Relaxed structures from a DFT study of the ligand transfer F* + SiHCl(CH3)2 → Cl* + SiHF(CH3)2, which hands Cl to a top Hf atom (originally bonded to 6 F) on amorphous HfOF2

They can include metastable forms and reference structures, such as a clean host or a free molecule. Learned potentials proposed many of the starting structures, and made any amorphous part.

A slab (C2ClF52H7Hf26O26Si), relaxed in r2SCAN+rVV10 with the first 36 atoms held:
115
Lattice="11.8 0 0 0 11.8 0 0 0 30" pbc="T T F"
F 8.302 3.018 6
F 3.425 2.494 6.614
F 1.346 1.052 7.099
F 0.21 4.776 7.08
F 6.943 0.965 7.198
F 10.165 1.207 7.404
F 5.303 10.45 7.397
O 11.278 10.572 7.471
O 2.032 9.123 7.688
Hf 8.49 2.426 7.787
F 11.496 7.227 7.981
Hf 2.991 1.745 8.289
F 5.58 5.36 8.307
F 3.144 11.524 8.331
F 10.253 3.521 8.374
Hf 11.736 0.439 8.486
Hf 0.27 9.194 8.462
Hf 3.799 9.376 8.499
O 4.122 7.472 8.623
O 7.626 3.801 8.783
Hf 11.379 5.32 8.775
F 4.939 1.356 8.904
F 7.758 10.149 8.856
Hf 6.371 11.631 8.862
F 3.465 3.66 9.016
F 1.748 5.72 8.99
F 9.46 5.774 9.131
O 8.056 1.02 9.328
O 1.35 1.747 9.431
Hf 3.831 5.732 9.371
F 10.28 8.85 9.618
Hf 7.201 5.455 9.745
O 7.505 7.398 9.68
O 0.691 10.729 9.743
O 5.174 10.18 9.813
O 10.751 1.074 10.111
F 0.14 4.148 10.287
F 2.737 9.281 10.297
Hf 8.418 8.895 10.495
F 11.473 6.661 10.599
O 5.391 5.458 10.717
F 6.272 0.162 10.897
F 9.155 10.895 10.961
Hf 8.937 1.134 11.106
Hf 0.346 2.282 11.192
F 3.132 6.309 11.184
F 3.432 11.629 11.155
F 9.801 2.934 11.294
F 7.254 2.482 11.498
F 8.001 5.127 11.572
Hf 1.564 10.552 11.631
O 2.185 2.959 11.721
F 4.813 8.162 11.65
O 7.018 9.552 11.799
Hf 5.052 10.328 11.875
O 0.449 9.014 12.114
O 0.82 0.542 12.219
F 4.779 2.475 12.155
O 9.2 8.125 12.183
Hf 4.903 6.242 12.543
Hf 11.145 7.38 12.503
F 7.819 0.598 12.806
F 10.203 0.809 12.825
O 3.166 9.995 12.919
O 11.655 2.988 13.052
O 10.048 5.632 13.146
F 5.339 0.223 13.163
F 6.17 4.354 13.166
O 6.725 6.835 13.173
Hf 6.443 2.036 13.325
Hf 3.137 3.012 13.328
O 0.729 6.067 13.311
O 3.621 4.935 13.42
Hf 7.483 8.7 13.597
Hf 8.095 5.335 13.819
F 8.104 3.118 13.854
O 5.578 9.465 13.855
F 8.838 10.311 13.857
O 3.937 7.293 14.029
Hf 11.754 1.136 14.127
F 2.049 1.553 14.331
Hf 11.376 4.568 14.276
F 11.063 8.22 14.461
F 4.865 2.427 14.58
F 1.755 4.016 14.612
Hf 3.693 9.178 14.627
O 0.316 11.091 14.598
Hf 2.321 6.161 14.669
F 8.555 7.244 14.702
F 7.155 0.835 15.094
O 1.87 8.137 15.06
F 9.963 0.809 15.325
F 9.62 4.574 15.281
F 11.579 2.695 15.486
F 7.141 5.095 15.468
Hf 0.455 9.467 15.628
F 7.445 9.529 15.619
F 2.487 10.42 15.739
Hf 8.562 11.238 15.721
F 0.43 5.703 15.775
H 5.551 6.631 16.143
F 10.161 10.067 16.167
F 3.09 5.687 16.361
H 8.097 7.756 17.136
Cl 4.726 9.133 17.117
Si 5.703 7.217 17.479
F 0.562 9.426 17.521
F 8.126 11.479 17.535
C 7.45 7.545 17.983
H 7.825 6.644 18.476
H 3.647 6.423 18.582
H 7.514 8.37 18.696
C 4.707 6.447 18.825
H 5.046 5.416 18.96
H 4.859 6.979 19.766

A slab (C2ClF52H7Hf26O26Si), relaxed in r2SCAN+rVV10 with the first 36 atoms held:
115
Lattice="11.8 0 0 0 11.8 0 0 0 30" pbc="T T F"
F 8.302 3.018 6
F 3.425 2.494 6.614
F 1.346 1.052 7.099
F 0.21 4.776 7.08
F 6.943 0.965 7.198
F 10.165 1.207 7.404
F 5.303 10.45 7.397
O 11.278 10.572 7.471
O 2.032 9.123 7.688
Hf 8.49 2.426 7.787
F 11.496 7.227 7.981
Hf 2.991 1.745 8.289
F 5.58 5.36 8.307
F 3.144 11.524 8.331
F 10.253 3.521 8.374
Hf 11.736 0.439 8.486
Hf 0.27 9.194 8.462
Hf 3.799 9.376 8.499
O 4.122 7.472 8.623
O 7.626 3.801 8.783
Hf 11.379 5.32 8.775
F 4.939 1.356 8.904
F 7.758 10.149 8.856
Hf 6.371 11.631 8.862
F 3.465 3.66 9.016
F 1.748 5.72 8.99
F 9.46 5.774 9.131
O 8.056 1.02 9.328
O 1.35 1.747 9.431
Hf 3.831 5.732 9.371
F 10.28 8.85 9.618
Hf 7.201 5.455 9.745
O 7.505 7.398 9.68
O 0.691 10.729 9.743
O 5.174 10.18 9.813
O 10.751 1.074 10.111
F 0.138 4.146 10.288
F 2.737 9.279 10.297
Hf 8.417 8.894 10.5
F 11.472 6.657 10.604
O 5.39 5.454 10.713
F 6.272 0.163 10.898
F 9.158 10.893 10.961
Hf 8.94 1.13 11.106
Hf 0.346 2.282 11.195
F 3.134 6.306 11.184
F 3.434 11.627 11.156
F 9.808 2.928 11.307
F 7.263 2.485 11.507
F 8 5.132 11.573
F 4.819 8.165 11.646
Hf 1.562 10.547 11.63
O 2.185 2.954 11.719
O 7.02 9.556 11.807
Hf 5.052 10.322 11.873
O 0.448 9.011 12.115
O 0.82 0.539 12.221
F 4.783 2.47 12.152
O 9.204 8.125 12.182
Hf 4.907 6.23 12.54
Hf 11.142 7.375 12.508
F 7.825 0.596 12.808
F 10.209 0.795 12.828
O 3.161 9.994 12.917
O 11.659 2.979 13.061
F 5.341 0.215 13.166
F 6.161 4.373 13.156
O 10.045 5.63 13.156
O 6.724 6.85 13.162
Hf 6.441 2.025 13.323
Hf 3.138 3.004 13.326
O 0.724 6.056 13.32
O 3.619 4.923 13.416
Hf 7.482 8.703 13.608
Hf 8.078 5.349 13.833
F 8.071 3.127 13.888
O 5.575 9.466 13.87
F 8.84 10.311 13.865
O 3.907 7.285 13.987
Hf 11.764 1.126 14.127
F 2.056 1.547 14.336
Hf 11.367 4.563 14.283
F 11.066 8.227 14.463
F 4.869 2.419 14.579
F 1.757 4.005 14.615
Hf 3.687 9.158 14.614
O 0.393 11.086 14.616
Hf 2.325 6.144 14.669
F 8.567 7.258 14.69
F 7.162 0.819 15.099
O 1.86 8.124 15.07
F 9.986 0.779 15.321
F 9.604 4.571 15.287
F 11.577 2.682 15.49
F 7.082 5.192 15.457
Hf 0.455 9.463 15.64
F 7.453 9.529 15.644
Hf 8.565 11.23 15.734
F 0.438 5.684 15.788
F 2.564 10.352 15.844
F 10.178 10.064 16.162
F 3.143 5.671 16.343
Cl 4.932 8.538 16.911
F 0.555 9.493 17.543
F 8.159 11.511 17.551
H 2.301 7.644 17.778
Si 3.539 8 18.481
H 4.51 5.765 18.595
H 2.95 10.342 18.893
C 4.356 6.572 19.312
C 3.366 9.533 19.494
H 5.317 6.855 19.744
H 4.322 9.853 19.91
H 3.715 6.2 20.115
H 2.675 9.344 20.32

A slab (C2ClF52H7Hf26O26Si), relaxed in r2SCAN+rVV10 with the first 36 atoms held:
115
Lattice="11.8 0 0 0 11.8 0 0 0 30" pbc="T T F"
F 8.302 3.018 6
F 3.425 2.494 6.614
F 1.346 1.052 7.099
F 0.21 4.776 7.08
F 6.943 0.965 7.198
F 10.165 1.207 7.404
F 5.303 10.45 7.397
O 11.278 10.572 7.471
O 2.032 9.123 7.688
Hf 8.49 2.426 7.787
F 11.496 7.227 7.981
Hf 2.991 1.745 8.289
F 5.58 5.36 8.307
F 3.144 11.524 8.331
F 10.253 3.521 8.374
Hf 11.736 0.439 8.486
Hf 0.27 9.194 8.462
Hf 3.799 9.376 8.499
O 4.122 7.472 8.623
O 7.626 3.801 8.783
Hf 11.379 5.32 8.775
F 4.939 1.356 8.904
F 7.758 10.149 8.856
Hf 6.371 11.631 8.862
F 3.465 3.66 9.016
F 1.748 5.72 8.99
F 9.46 5.774 9.131
O 8.056 1.02 9.328
O 1.35 1.747 9.431
Hf 3.831 5.732 9.371
F 10.28 8.85 9.618
Hf 7.201 5.455 9.745
O 7.505 7.398 9.68
O 0.691 10.729 9.743
O 5.174 10.18 9.813
O 10.751 1.074 10.111
F 0.122 4.137 10.294
F 2.726 9.267 10.291
Hf 8.413 8.897 10.491
F 11.493 6.664 10.573
O 5.387 5.474 10.718
F 6.286 0.164 10.898
F 9.158 10.896 10.969
Hf 8.939 1.129 11.112
F 3.429 11.64 11.112
Hf 0.351 2.275 11.213
F 3.123 6.321 11.177
F 9.812 2.919 11.334
F 7.247 2.491 11.488
F 8.003 5.13 11.571
F 4.803 8.189 11.643
Hf 1.572 10.547 11.623
O 2.175 2.967 11.733
O 7.022 9.56 11.791
Hf 5.058 10.352 11.865
O 0.437 9.028 12.149
F 4.754 2.509 12.154
O 9.198 8.121 12.173
O 0.833 0.524 12.258
Hf 4.881 6.273 12.545
Hf 11.135 7.366 12.465
F 7.832 0.638 12.831
F 10.237 0.778 12.829
O 3.17 10.044 12.896
F 5.34 0.257 13.144
O 11.673 2.971 13.087
O 10.055 5.624 13.135
F 6.156 4.368 13.151
O 6.715 6.855 13.151
Hf 6.422 2.071 13.314
O 0.728 6.098 13.316
Hf 3.121 3.054 13.35
O 3.593 4.973 13.434
Hf 7.481 8.713 13.596
Hf 8.078 5.355 13.816
O 5.594 9.499 13.838
F 8.082 3.144 13.868
F 8.819 10.321 13.872
O 3.902 7.327 14.004
Hf 11.777 1.111 14.159
Hf 11.374 4.579 14.288
F 2.045 1.598 14.359
F 10.96 8.158 14.432
F 4.849 2.463 14.575
Hf 3.716 9.258 14.614
F 1.742 4.073 14.651
Hf 2.311 6.245 14.678
F 8.539 7.254 14.695
O 0.514 11.099 14.781
F 7.114 0.864 15.108
O 1.858 8.289 15.106
F 9.982 0.707 15.295
F 9.608 4.596 15.279
F 7.075 5.171 15.435
F 11.549 2.675 15.495
Hf 0.257 9.404 15.623
F 7.406 9.542 15.648
Hf 8.472 11.263 15.748
F 0.399 5.781 15.771
F 3.315 10.553 15.99
F 10.062 10.011 16.152
H 4.723 8.308 16.313
F 3.102 5.791 16.364
H 6.925 6.796 17.515
F 0.55 9.451 17.489
H 5.485 5.785 17.647
F 8.292 11.668 17.567
Si 4.881 8.139 17.819
C 5.977 6.677 18.04
H 2.654 7.222 18.28
Cl 5.842 9.866 18.396
H 2.667 8.991 18.451
C 3.232 8.078 18.632
H 6.184 6.527 19.101
H 3.377 7.977 19.711

A slab (ClF51Hf26O26), relaxed in r2SCAN+rVV10 with the first 36 atoms held:
104
Lattice="11.8 0 0 0 11.8 0 0 0 30" pbc="T T F"
F 8.302 3.018 6
F 3.425 2.494 6.614
F 1.346 1.052 7.099
F 0.21 4.776 7.08
F 6.943 0.965 7.198
F 10.165 1.207 7.404
F 5.303 10.45 7.397
O 11.278 10.572 7.471
O 2.032 9.123 7.688
Hf 8.49 2.426 7.787
F 11.496 7.227 7.981
Hf 2.991 1.745 8.289
F 5.58 5.36 8.307
F 3.144 11.524 8.331
F 10.253 3.521 8.374
Hf 11.736 0.439 8.486
Hf 0.27 9.194 8.462
Hf 3.799 9.376 8.499
O 4.122 7.472 8.623
O 7.626 3.801 8.783
Hf 11.379 5.32 8.775
F 4.939 1.356 8.904
F 7.758 10.149 8.856
Hf 6.371 11.631 8.862
F 3.465 3.66 9.016
F 1.748 5.72 8.99
F 9.46 5.774 9.131
O 8.056 1.02 9.328
O 1.35 1.747 9.431
Hf 3.831 5.732 9.371
F 10.28 8.85 9.618
Hf 7.201 5.455 9.745
O 7.505 7.398 9.68
O 0.691 10.729 9.743
O 5.174 10.18 9.813
O 10.751 1.074 10.111
F 0.122 4.134 10.294
F 2.728 9.268 10.293
Hf 8.415 8.897 10.488
F 11.497 6.664 10.568
O 5.387 5.481 10.722
F 6.272 0.174 10.894
F 9.16 10.898 10.967
Hf 8.94 1.132 11.111
F 3.424 11.643 11.099
Hf 0.352 2.273 11.219
F 3.123 6.316 11.182
F 9.816 2.919 11.339
F 7.243 2.497 11.483
F 8.003 5.122 11.568
Hf 1.566 10.553 11.619
O 2.175 2.962 11.738
F 4.767 8.186 11.672
O 7.02 9.566 11.778
Hf 5.061 10.364 11.86
O 0.44 9.031 12.148
F 4.748 2.517 12.155
O 9.202 8.132 12.172
O 0.821 0.518 12.267
Hf 11.141 7.361 12.464
Hf 4.882 6.268 12.555
F 7.82 0.636 12.81
F 10.227 0.777 12.844
O 3.162 10.085 12.905
F 5.333 0.259 13.143
O 11.675 2.962 13.093
F 6.138 4.385 13.147
O 10.058 5.626 13.126
O 6.723 6.86 13.128
Hf 6.418 2.072 13.307
O 0.732 6.101 13.319
Hf 3.115 3.062 13.359
O 3.572 4.987 13.438
Hf 7.483 8.714 13.586
Hf 8.075 5.361 13.815
O 5.592 9.484 13.807
F 8.069 3.15 13.858
F 8.801 10.341 13.888
O 3.982 7.295 14.122
Hf 11.77 1.104 14.172
Hf 11.371 4.582 14.285
F 2.043 1.597 14.36
F 10.947 8.153 14.422
F 4.845 2.464 14.57
Hf 3.716 9.23 14.573
F 1.732 4.073 14.66
Hf 2.309 6.243 14.714
F 8.539 7.263 14.683
O 0.545 11.103 14.826
F 7.125 0.856 15.084
O 1.854 8.31 15.067
F 9.979 0.68 15.314
F 9.602 4.592 15.267
F 7.071 5.184 15.424
F 11.538 2.666 15.497
Hf 0.236 9.391 15.625
F 7.375 9.548 15.641
F 0.376 5.794 15.763
Hf 8.453 11.253 15.771
F 10.047 9.998 16.149
F 3.798 10.271 16.172
F 3.016 5.779 16.409
F 0.585 9.407 17.474
Cl 8.091 11.678 18.007

A slab (C2ClF52H7Hf26O26Si), relaxed in r2SCAN+rVV10 with the first 36 atoms held:
115
Lattice="11.8 0 0 0 11.8 0 0 0 30" pbc="T T F"
F 8.302 3.018 6
F 3.425 2.494 6.614
F 1.346 1.052 7.099
F 0.21 4.776 7.08
F 6.943 0.965 7.198
F 10.165 1.207 7.404
F 5.303 10.45 7.397
O 11.278 10.572 7.471
O 2.032 9.123 7.688
Hf 8.49 2.426 7.787
F 11.496 7.227 7.981
Hf 2.991 1.745 8.289
F 5.58 5.36 8.307
F 3.144 11.524 8.331
F 10.253 3.521 8.374
Hf 11.736 0.439 8.486
Hf 0.27 9.194 8.462
Hf 3.799 9.376 8.499
O 4.122 7.472 8.623
O 7.626 3.801 8.783
Hf 11.379 5.32 8.775
F 4.939 1.356 8.904
F 7.758 10.149 8.856
Hf 6.371 11.631 8.862
F 3.465 3.66 9.016
F 1.748 5.72 8.99
F 9.46 5.774 9.131
O 8.056 1.02 9.328
O 1.35 1.747 9.431
Hf 3.831 5.732 9.371
F 10.28 8.85 9.618
Hf 7.201 5.455 9.745
O 7.505 7.398 9.68
O 0.691 10.729 9.743
O 5.174 10.18 9.813
O 10.751 1.074 10.111
F 0.14 4.143 10.287
F 2.737 9.277 10.295
Hf 8.418 8.894 10.5
F 11.471 6.657 10.604
O 5.39 5.455 10.712
F 6.261 0.169 10.897
F 9.16 10.894 10.961
Hf 8.941 1.132 11.104
F 3.428 11.63 11.149
Hf 0.35 2.28 11.199
F 3.135 6.3 11.188
F 9.808 2.929 11.309
F 7.262 2.488 11.511
F 8.002 5.132 11.573
F 4.818 8.161 11.646
Hf 1.563 10.549 11.629
O 2.188 2.947 11.726
O 7.022 9.561 11.804
Hf 5.048 10.322 11.87
O 0.446 9.014 12.116
O 0.814 0.534 12.229
F 4.782 2.473 12.159
O 9.204 8.136 12.19
Hf 4.908 6.225 12.541
Hf 11.142 7.377 12.508
F 7.817 0.587 12.795
F 10.203 0.8 12.829
O 3.16 9.993 12.909
O 11.662 2.983 13.064
F 6.156 4.392 13.149
F 5.329 0.215 13.166
O 10.042 5.635 13.155
O 6.725 6.858 13.158
Hf 6.44 2.011 13.322
Hf 3.136 3.002 13.336
O 0.721 6.055 13.321
O 3.614 4.921 13.423
Hf 7.474 8.711 13.608
Hf 8.075 5.353 13.826
F 8.055 3.127 13.893
O 5.574 9.474 13.856
F 8.819 10.326 13.904
O 3.923 7.278 14.003
Hf 11.751 1.122 14.135
F 2.046 1.549 14.342
Hf 11.362 4.565 14.284
F 11.06 8.226 14.464
F 4.874 2.424 14.583
F 1.761 4.007 14.636
Hf 3.687 9.157 14.608
O 0.384 11.095 14.648
Hf 2.324 6.145 14.672
F 8.553 7.261 14.7
O 1.857 8.124 15.043
F 7.164 0.785 15.089
F 9.96 0.757 15.316
F 9.591 4.578 15.282
F 7.069 5.19 15.449
F 11.553 2.681 15.489
Hf 0.457 9.449 15.643
F 7.423 9.522 15.674
F 0.432 5.688 15.787
F 2.564 10.342 15.843
Hf 8.553 11.213 15.781
F 10.167 10.047 16.171
F 3.133 5.755 16.373
F 4.692 8.695 16.492
H 7 7.002 17.436
H 5.576 5.96 17.493
F 0.556 9.394 17.54
C 6.085 6.787 17.99
Cl 8.088 11.631 18.021
Si 4.989 8.253 18.102
H 2.834 7.134 18.376
H 5.666 9.466 18.61
H 2.686 8.867 18.722
C 3.327 7.991 18.838
H 6.37 6.46 18.993
H 3.426 7.788 19.907

A slab (C2ClF52H7Hf26O26Si), relaxed in r2SCAN+rVV10 with the first 36 atoms held:
115
Lattice="11.8 0 0 0 11.8 0 0 0 30" pbc="T T F"
F 8.302 3.018 6
F 3.425 2.494 6.614
F 1.346 1.052 7.099
F 0.21 4.776 7.08
F 6.943 0.965 7.198
F 10.165 1.207 7.404
F 5.303 10.45 7.397
O 11.278 10.572 7.471
O 2.032 9.123 7.688
Hf 8.49 2.426 7.787
F 11.496 7.227 7.981
Hf 2.991 1.745 8.289
F 5.58 5.36 8.307
F 3.144 11.524 8.331
F 10.253 3.521 8.374
Hf 11.736 0.439 8.486
Hf 0.27 9.194 8.462
Hf 3.799 9.376 8.499
O 4.122 7.472 8.623
O 7.626 3.801 8.783
Hf 11.379 5.32 8.775
F 4.939 1.356 8.904
F 7.758 10.149 8.856
Hf 6.371 11.631 8.862
F 3.465 3.66 9.016
F 1.748 5.72 8.99
F 9.46 5.774 9.131
O 8.056 1.02 9.328
O 1.35 1.747 9.431
Hf 3.831 5.732 9.371
F 10.28 8.85 9.618
Hf 7.201 5.455 9.745
O 7.505 7.398 9.68
O 0.691 10.729 9.743
O 5.174 10.18 9.813
O 10.751 1.074 10.111
F 0.139 4.142 10.287
F 2.737 9.277 10.295
Hf 8.417 8.894 10.501
F 11.469 6.657 10.605
O 5.39 5.453 10.711
F 6.265 0.168 10.897
F 9.159 10.894 10.961
Hf 8.941 1.131 11.105
F 3.432 11.631 11.15
Hf 0.347 2.28 11.199
F 3.136 6.304 11.186
F 9.808 2.929 11.309
F 7.264 2.489 11.513
F 7.999 5.134 11.575
F 4.821 8.164 11.646
Hf 1.563 10.547 11.628
O 2.187 2.946 11.723
O 7.022 9.562 11.808
Hf 5.048 10.322 11.869
O 0.446 9.014 12.116
O 0.817 0.532 12.229
F 4.784 2.473 12.158
O 9.204 8.136 12.189
Hf 4.909 6.225 12.54
Hf 11.141 7.377 12.51
F 7.821 0.59 12.8
F 10.207 0.796 12.826
O 3.161 9.992 12.906
O 11.661 2.98 13.063
F 5.332 0.215 13.166
F 6.155 4.394 13.156
O 10.038 5.636 13.16
O 6.725 6.86 13.161
Hf 6.44 2.012 13.323
Hf 3.136 3.001 13.333
O 0.718 6.051 13.316
O 3.613 4.92 13.416
Hf 7.474 8.712 13.611
Hf 8.073 5.356 13.834
F 8.049 3.128 13.903
O 5.575 9.473 13.864
F 8.823 10.325 13.905
O 3.918 7.276 13.993
Hf 11.756 1.118 14.134
F 2.05 1.547 14.341
Hf 11.36 4.562 14.284
F 11.064 8.226 14.466
F 4.874 2.422 14.583
F 1.758 4.004 14.627
Hf 3.687 9.154 14.605
Hf 2.321 6.143 14.665
F 8.557 7.268 14.7
O 0.392 11.095 14.657
O 1.859 8.123 15.045
F 7.166 0.781 15.095
F 9.963 0.757 15.309
F 9.592 4.574 15.285
F 11.557 2.677 15.488
F 7.07 5.21 15.462
Hf 0.462 9.446 15.651
F 7.424 9.531 15.681
F 0.433 5.686 15.782
F 2.579 10.339 15.849
Hf 8.559 11.215 15.779
F 10.17 10.047 16.173
F 3.143 5.728 16.351
F 4.659 8.624 16.499
H 5.441 5.86 17.448
F 0.566 9.394 17.545
H 6.761 6.959 17.873
Cl 8.122 11.655 18.026
C 5.749 6.644 18.14
Si 4.582 8.059 18.097
H 3.158 7.711 18.252
H 6.082 9.845 18.887
H 4.388 10.37 18.908
H 5.784 6.218 19.146
C 5.058 9.53 19.098
H 4.995 9.29 20.163

A slab (ClF51Hf26O26), relaxed in r2SCAN+rVV10 with the first 36 atoms held:
104
Lattice="11.8 0 0 0 11.8 0 0 0 30" pbc="T T F"
F 8.302 3.018 6
F 3.425 2.494 6.614
F 1.346 1.052 7.099
F 0.21 4.776 7.08
F 6.943 0.965 7.198
F 10.165 1.207 7.404
F 5.303 10.45 7.397
O 11.278 10.572 7.471
O 2.032 9.123 7.688
Hf 8.49 2.426 7.787
F 11.496 7.227 7.981
Hf 2.991 1.745 8.289
F 5.58 5.36 8.307
F 3.144 11.524 8.331
F 10.253 3.521 8.374
Hf 11.736 0.439 8.486
Hf 0.27 9.194 8.462
Hf 3.799 9.376 8.499
O 4.122 7.472 8.623
O 7.626 3.801 8.783
Hf 11.379 5.32 8.775
F 4.939 1.356 8.904
F 7.758 10.149 8.856
Hf 6.371 11.631 8.862
F 3.465 3.66 9.016
F 1.748 5.72 8.99
F 9.46 5.774 9.131
O 8.056 1.02 9.328
O 1.35 1.747 9.431
Hf 3.831 5.732 9.371
F 10.28 8.85 9.618
Hf 7.201 5.455 9.745
O 7.505 7.398 9.68
O 0.691 10.729 9.743
O 5.174 10.18 9.813
O 10.751 1.074 10.111
F 0.122 4.134 10.294
F 2.728 9.267 10.293
Hf 8.415 8.897 10.489
F 11.497 6.663 10.568
O 5.387 5.481 10.722
F 6.273 0.173 10.895
F 9.159 10.898 10.967
Hf 8.94 1.132 11.111
F 3.424 11.642 11.098
Hf 0.351 2.273 11.219
F 3.122 6.316 11.182
F 9.815 2.919 11.338
F 7.243 2.497 11.483
F 8.003 5.123 11.568
Hf 1.566 10.552 11.618
O 2.175 2.962 11.74
F 4.766 8.187 11.672
O 7.019 9.564 11.778
Hf 5.061 10.365 11.86
O 0.44 9.03 12.148
F 4.749 2.517 12.155
O 9.201 8.131 12.172
O 0.823 0.518 12.266
Hf 11.14 7.36 12.464
Hf 4.881 6.269 12.555
F 7.821 0.637 12.812
F 10.228 0.775 12.84
O 3.161 10.084 12.904
F 5.333 0.259 13.143
O 11.674 2.962 13.092
F 6.14 4.383 13.148
O 10.057 5.625 13.127
O 6.721 6.86 13.13
Hf 6.419 2.073 13.306
O 0.732 6.1 13.32
Hf 3.116 3.061 13.36
O 3.573 4.986 13.439
Hf 7.481 8.715 13.587
Hf 8.075 5.361 13.816
O 5.591 9.483 13.807
F 8.07 3.149 13.859
F 8.797 10.341 13.887
O 3.979 7.296 14.12
Hf 11.77 1.103 14.171
Hf 11.37 4.581 14.285
F 2.043 1.597 14.36
F 10.948 8.152 14.422
F 4.848 2.464 14.571
Hf 3.714 9.23 14.572
F 1.732 4.072 14.659
Hf 2.308 6.243 14.714
F 8.538 7.263 14.684
O 0.546 11.103 14.825
F 7.124 0.855 15.087
O 1.854 8.309 15.072
F 9.979 0.68 15.306
F 9.603 4.592 15.268
F 7.072 5.183 15.426
F 11.537 2.664 15.497
Hf 0.235 9.393 15.627
F 7.373 9.552 15.644
F 0.377 5.792 15.763
Hf 8.453 11.255 15.771
F 10.047 9.996 16.14
F 3.792 10.275 16.169
F 3.02 5.776 16.407
F 0.571 9.416 17.478
Cl 8.139 11.693 18.011
